Within PBEsol+DMFT, Sc6RuTe2 in P-62m is found to have a largest lasting moment of a d shell in the paramagnet of 0.051 μB, a largest instantaneous moment of a d shell of 1.480 μB and a mass enhancement of the quasiparticles of 1.011.